Simulation summary

formula; space group; method; remark; heat of formation [eV/atom]
Sc2Ga3AlN6; Cmmm, orthorhombic; DFT (LDA); doubtful: it includes the strain energy of another functional's geometry; -1.12
ZrRhNiCu; Pmmm; MACE-MPA-0 (machine-learned potential); -; -0.49
Y4SiGeS2; I-4m2, tetragonal; DFT (LDA); -; -1.61
Au2Ga2S3Se; R3m; DFT (LDA); doubtful: it includes the strain energy of another functional's geometry; -0.10
Cd2Au3Si; R-3m, rhombohedral; rSCAN; doubtful: it includes the strain energy of another functional's geometry; 0.00
La4N3; Pm-3m, cubic; SCAN+rVV10; -; -1.39
Ta2WNi; P4/mmm, tetragonal; MACE-MPA-0 (machine-learned potential); -; -0.11
Mo2RuNi; Pmmm, orthorhombic; r2SCAN+rVV10; -; 0.05
SrGeF6; R-3m; DFT-PBEsol; -; -3.07
SrCaAgBi; F-43m, cubic; PET-OMAD-S (machine-learned potential); -; -0.62
ScPtPd2; P4/mmm, tetragonal; rev-vdW-DF2; -; -0.96
Hf3NbPd8; Immm; DFT-HSE06; -; -0.87
Co5Al3; Im-3m, cubic; DFT-HSE06; -; -0.45
FeNi2Te4; C2/m, monoclinic; SevenNet-0 (machine-learned potential); -; -0.19
GaBiCl6; P312, trigonal; vdW-DF; -; -1.36
BaMoRuAs2; I-4m2, tetragonal; SevenNet-0 (machine-learned potential); -; -0.66